- alpha-quartz SiO2 [P3221], Tc on Si's site, charge -1, spin 2, about C2 symmetry, nucleus: O with 1 Si at 1.57 Å and 1 Tc at 1.93 Å, 1.93 Å from the atom with the most spin, mean of 2 alike: r²SCAN on HSE06 geometries (remark: in a test radical the isotropic part was over 25% off the all-electron value) ¹⁷O isotropic hyperfine coupling constant -10.9 MHz, ¹⁷O dipolar hyperfine coupling T (A∥ = a<sub>iso</sub> + 2T) 2.20 MHz
- hydroxylated (-111) surface of monoclinic HfO<sub>2</sub> (2.3 terminal OH/nm², 2.3 bridging OH/nm², 2.3 H<sub>2</sub>O/nm²), C atom (bonded to 2 H, N and C; one of 4 alike) of intact adsorbed Hf(NEtMe)4, adsorption density 0.76 nm⁻²: PBEsol ΔSCF on r²SCAN+rVV10 geometries (remark: its lab check passed, but had no case like this; at best metastable, as a reacted form is lower; a bond of the surface opens) C 1s BE (vs. E<sub>vac</sub> of the adsorbate-free surface, one-point calibration to experiment) 289.98 eV